{"compound": "amorphous gallium zinc oxide with an atomic Ga:Zn ratio of 1:2", "system": "Zn atom (with a share of the trapped electrons; neighbours O at 1.97, 2.02 and 2.18 Å; nearest metal Zn at 2.45 Å; 1.6 Å from the defect) at an O vacancy with one H 3.9 Å away (charge -1; as H on metal; the missing O was bonded to 1 Ga and 3 Zn; the metals nearest to the vacant site are Zn at 1.5 Å, Zn at 1.6 Å, Zn at 1.8 Å, Zn at 2.0 Å and Zn at 3.3 Å)", "method": "r2SCAN", "remark": "a learned potential made the glass; metals trap two of the electrons, and in HSE06 such forms are almost never as stable as charge +1", "number of s electrons gained within the atom's sphere on introducing the defect": 0.11}
{"compound": "amorphous indium gallium oxide with an atomic In:Ga ratio of 1:5", "system": "Ga atom (with a share of the trapped electrons; neighbours O at 1.89, 1.89 and 1.94 Å; nearest metal Ga at 2.49 Å; 4.55 Å from the defect) at an O vacancy holding one H (charge -1; as H on metal; the missing O was bonded to 3 Ga; nearest metals Ga at 1.6 Å, Ga at 1.8 Å, Ga at 2.5 Å, Ga at 3.4 Å and Ga at 3.6 Å)", "method": "r2SCAN", "remark": "a learned potential made the glass; metals trap two of the electrons, and in HSE06 such forms are almost never as stable as charge +1", "number of s electrons gained within the atom's sphere on introducing the defect": 0.09}
{"compound": "amorphous In-Ga-Zn oxide (In:Ga:Zn = 2:3:1)", "system": "In atom (with a share of the trapped electrons; neighbours O at 2.15, 2.23, 2.23 and 2.38 Å; nearest metal Ga at 2.70 Å; 1.59 Å from the defect) at an O vacancy with one H 2.5 Å away (charge -1; as H on metal; the missing O was bonded to 2 In, 1 Ga and 1 Zn; the metals nearest to the vacant site are In at 1.6 Å, Ga at 1.7 Å, Zn at 2.3 Å, In at 2.6 Å and In at 3.5 Å)", "method": "r2SCAN", "remark": "a learned potential made the glass; metals trap two of the electrons, and in HSE06 such forms are almost never as stable as charge +1", "number of s electrons gained within the atom's sphere on introducing the defect": 0.14}
{"compound": "In2O3 with an amorphous structure", "system": "In atom (with a share of the trapped electrons; neighbours O at 2.06, 2.14, 2.15, 2.24 and 2.28 Å; nearest metal In at 3.04 Å; 2.02 Å from the defect) at an O vacancy (charge 0; the missing O was bonded to 4 In; nearest metals In at 1.9 Å, In at 2.0 Å, In at 2.4 Å, In at 2.5 Å and In at 3.6 Å)", "method": "r2SCAN", "remark": "a learned potential made the glass; it may ionize in a larger cell", "number of s electrons gained within the atom's sphere on introducing the defect": 0.04}
{"compound": "amorphous gallium zinc oxide with an atomic Ga:Zn ratio of 1:1", "system": "Ga atom (with a share of the trapped electrons; neighbours O at 1.84, 1.89 and 1.94 Å; nearest metal Ga at 2.47 Å; 4.33 Å from the defect) at interstitial H (charge -1; as a hydroxyl; nearest metals Zn at 2.4 Å, Zn at 2.5 Å, Ga at 2.6 Å, Zn at 2.7 Å and Ga at 2.9 Å)", "method": "r2SCAN", "remark": "a learned potential made the glass; metals trap two of the electrons", "number of s electrons gained within the atom's sphere on introducing the defect": 0.10}
{"compound": "amorphous indium zinc oxide with an atomic In:Zn ratio of 1:3", "system": "In atom (with a share of the trapped electrons; neighbours O at 2.19, 2.22, 2.29 and 2.38 Å; nearest metal Zn at 2.82 Å; 2.88 Å from the defect) at interstitial H (charge -1; as a hydroxyl; nearest metals Zn at 2.4 Å, Zn at 2.7 Å, Zn at 2.7 Å, In at 2.8 Å and In at 2.9 Å)", "method": "r2SCAN", "remark": "a learned potential made the glass; it may ionize in a larger cell; metals trap two of the electrons, and in HSE06 such forms are almost never as stable as charge +1; includes a lasting rearrangement of the glass", "number of s electrons gained within the atom's sphere on introducing the defect": 0.17}
{"compound": "a-InGaZnO (In:Ga:Zn = 3:1:1)", "system": "In atom (with a share of the trapped electrons; neighbours O at 2.23, 2.29, 2.30 and 2.39 Å; nearest metal In at 3.07 Å; 1.78 Å from the defect) at an O vacancy with one H 2.2 Å away (charge -1; as H on metal; the missing O was bonded to 4 In; the metals nearest to the vacant site are In at 1.8 Å, In at 2.0 Å, In at 2.4 Å, In at 2.6 Å and In at 3.7 Å)", "method": "r2SCAN", "remark": "a learned potential made the glass; it may ionize in a larger cell; metals trap two of the electrons, and in HSE06 such forms are almost never as stable as charge +1", "number of s electrons gained within the atom's sphere on introducing the defect": 0.16}
{"compound": "a-InGaZnO (In:Ga:Zn = 2:1:2)", "system": "In atom (with a share of the trapped electrons; neighbours O at 2.18 and 2.19 Å; nearest metal Zn at 3.06 Å; 3.56 Å from the defect) at interstitial H (charge -1; as a hydroxyl; nearest metals Zn at 2.4 Å, In at 2.5 Å, Zn at 2.6 Å, Zn at 3.0 Å and In at 3.0 Å)", "method": "r2SCAN", "remark": "a learned potential made the glass; it may ionize in a larger cell; metals trap two of the electrons, and in HSE06 such forms are almost never as stable as charge +1; includes a lasting rearrangement of the glass", "number of s electrons gained within the atom's sphere on introducing the defect": 0.31}